Simulation summary

When Co2AgAl (space group P4/mmm) is calculated with EAM (force field), the bulk modulus is 140 GPa.
We ran PET-OMat-S (machine-learned potential) on ordered HfSi1.25Ge0.75 (space group Cm) (remark: without LO-TO splitting) and found that its highest phonon wavenumber at q = 0 (without LO–TO splitting) is 371 cm^-1.
We ran HSE06+D3 on C6H4F8N2O6 (space group P-1) and found that its computed lowest direct band-gap energy E_dir is 6.430 eV.
We ran r2SCAN on Mo2Ni (space group I4/mcm) (on the lattice of Nb2Ni) and found that its DOS near EF (about ±0.2 eV) is 1.038 states/eV per atom.
When C3H9ISn (space group P21/m) is calculated with HSE06+D3(BJ), the computed lowest direct band-gap energy E_dir is 4.795 eV.
When Ti5Pt (space group Cmmm) (+1% uniaxial strain along [010]) is calculated with r2SCAN, the volume per atom is 16.5 Å^3/atom.
When Pd3NiZn2 (space group P4/mmm) is calculated with PBEsol, the DOS near EF (about ±0.2 eV) is 0.702 states/eV per atom, the spin polarisation near the Fermi level is -48.60 % and the largest local magnetic moment (spin contribution) is 0.496 Bohr magnetons.
We ran PBEsol on Ta2V3W (space group R-3m) (+1% biaxial strain in the (11-20) plane) and found that its volume per atom is 15.4 Å^3/atom.
When GaB3NP3 (space group Pm) is calculated with revTPSS, the DOS near EF (about ±0.2 eV) is 0.082 states/eV per atom.
When Be2Sn2P3Sb (space group C2) is calculated with r2SCAN, the harmonic mean of the directional hole effective masses is 0.181 mₑ, the modulus of rigidity (Hill average) is 48.61 GPa, the Hill Young's modulus EH is 118.6 GPa, the Poisson's ratio νH in the Hill approximation is 0.220 and the longitudinal wave velocity of the polycrystalline aggregate is 5.489 km s⁻¹.
We ran PBEsol on GdCu2Al3 (space group P6/mmm) and found that its DOS near EF (about ±0.2 eV) is 0.323 states/eV per atom, its spin polarisation near the Fermi level is -16.57 %, its modulus of rigidity (Hill average) is 72.71 GPa, its Hill Young's modulus EH is 177.0 GPa, its elastic modulus C11 is 185.7 GPa and its elastic modulus C12 is 52.82 GPa.
We ran MS2 on VNi2Si (space group P21/m) (at 20 GPa) and found that its DOS near EF (about ±0.2 eV) is 0.580 states/eV per atom.
When K3ScF6 (space group I4/m) is calculated with PBEsol, the formation energy per atom is -3.31 eV/atom.
When MnIr2Al3 (space group P4/mmm) (-3.6% biaxial strain in the (110) plane) is calculated with optB86b-vdW, the DOS near EF (about ±0.2 eV) is 0.432 states/eV per atom, the spin polarisation near the Fermi level is -67.32 % and the largest local magnetic moment (spin contribution) is 1.387 Bohr magnetons.
We ran r2SCAN on CoNiAgCu (space group Pmm2) and found that its total magnetic moment per atom is 0.64 μ_B/atom.
We ran PBEsol on MoRe2B4 (space group Immm) and found that its formation energy per atom is -0.25 eV/atom.